{"compound": "clean monoclinic ZrO₂(1̄11) slab", "system": "O atom (in C2F3O2; bonded to C, and to Zr of the surface; one of 2 alike) of reacted CF3COOH (split into C2F3O2 (on Zr) and H (on O)), θ = 0.75 nm⁻²", "method": "r2SCAN ΔSCF on r2SCAN+rVV10 geometries", "remark": "its lab check passed, but had no case like this; other products may be lower", "binding energy Eb of the oxygen 1s level with respect to the vacuum level of the surface without adsorbates (calibrated to one measured line) [eV]": 537.43, "O 1s core-level shift with respect to the substrate line [eV]": 2.28, "O 1s BE shift from the substrate line (initial-state part only) [eV]": 1.00, "O 1s final-state shift vs. the substrate line [eV]": 1.28}
{"compound": "amorphous SiO2 with 4.1 F per nm²", "system": "O atom (bonded to C and Si; one of 3 alike) of intact adsorbed (3-aminopropyl)triethoxysilane, coverage 0.69 per nm²", "method": "r2SCAN ΔSCF on r2SCAN+rVV10 geometries", "remark": "its lab check passed, but had no case like this; one small patch, and a learned potential made the glass; the surface is metastable, as it has a lower form", "binding energy Eb of the oxygen 1s level with respect to the vacuum level of the surface without adsorbates (calibrated to one measured line) [eV]": 538.00, "O 1s core-level shift with respect to the substrate line [eV]": -0.80, "O 1s BE shift from the substrate line (initial-state part only) [eV]": -0.71, "O 1s final-state shift vs. the substrate line [eV]": -0.09}
{"compound": "hydroxylated (0001) slab of wurtzite ZnO (bridging OH: 5.6 nm⁻²)", "system": "O atom (in C2H7O3Sn; bonded to C and Sn) of the adsorbed product of the step O-Sn(OMe)3* + H2O → O-Sn(OH)(OMe)2* + MeOH (earlier: Sn(OMe)4 monomer binds at O-H and loses OMe as MeOH), θ = 0.92 nm⁻²", "method": "HSE06 ΔSCF on r2SCAN+rVV10 geometries", "remark": "its lab check passed, but had no case like this; the slab has an unscreened polarization field; the slab's own field lowers the top's lines by roughly 0.2 eV against the substrate's; the product may have lower forms", "binding energy Eb of the oxygen 1s level with respect to the vacuum level of the surface without adsorbates (calibrated to one measured line) [eV]": 534.24, "O 1s core-level shift with respect to the substrate line [eV]": 1.13}
{"compound": "clean monoclinic HfO₂(001) slab", "system": "O atom (bonded to Ru, and to O and Hf of the surface) of intact adsorbed RuO4, θ = 0.95 nm⁻²", "method": "r2SCAN ΔSCF on r2SCAN+rVV10 geometries", "remark": "its lab check passed, but had no case like this; the surface is metastable, as it has a lower form; a bond of the surface opens; less sure, as electrons probably drifted into a level that the hole pulls down", "binding energy Eb of the oxygen 1s level with respect to the vacuum level of the surface without adsorbates (calibrated to one measured line) [eV]": 539.11, "O 1s core-level shift with respect to the substrate line [eV]": 3.06, "O 1s final-state shift vs. the substrate line [eV]": -0.30}
{"compound": "clean surface of Al₂O₃ in the amorphous phase", "system": "O atom (in C2H3O2; bonded to C; accepting an H bond from O) of reacted acetic acid (split into C2H3O2 (on Al) and H (on O)), θ = 0.90 nm⁻²", "method": "PBEsol ΔSCF on r2SCAN+rVV10 geometries", "remark": "one small patch, and a learned potential made the glass; other products may be lower", "binding energy Eb of the oxygen 1s level with respect to the vacuum level of the surface without adsorbates (calibrated to one measured line) [eV]": 537.63, "O 1s core-level shift with respect to the substrate line [eV]": 0.75}